Calculated properties

formula; system; method; remark; transition level above valence band of Al0.25Ga0.75N (+2/+1) [eV]; transition level above valence band of Al0.25Ga0.75N (+2/0) [eV]
Ga replacing Si near the interface of SiO2 on the polar Al0.25Ga0.75N surfaces; 5.8 Å into amorphous SiO2 from interface 2 (N face, (000-1), of Al0.25Ga0.75N), site bonded to 4 O; TASK; "one site in one model; one charge is only metastable; includes a wider rearrangement of the stack; involves a charge at which the stack's own anions bond to each other; not converged with the cell's size; the same calculation in HSE06 missed its lab check"; -0.20; -0.11